First-principles data

crystal & case & theory & remark & result \\
\hline
gas-phase dissociative ionization e⁻ + CF3OCF=CF2 → CF3O + C2F3⁺ + 2 e⁻ & parent molecule: perfluoro(methyl vinyl ether) & r²SCAN-D4//ωB97X-D3(BJ) & a ground state's spin is unsure & thermochemical threshold at 0 K 14.18 eV \\
amorphous In-Ga-Zn oxide (In:Ga:Zn = 3:1:2) & O atom (bonded to 1 In, 1 Ga and 2 Zn; 2.91 Å from the defect) at an O vacancy holding two H (charge +2; as one H on metal and a hydroxyl; the missing O was bonded to 2 In and 1 Ga; nearest metals Ga at 1.8 Å, In at 2.2 Å, In at 2.4 Å, Ga at 3.4 Å and Zn at 3.5 Å) & HSE06 on r²SCAN geometries & such values missed their lab check; a learned potential made the glass & ¹⁷O C_Q -3.02 MHz \\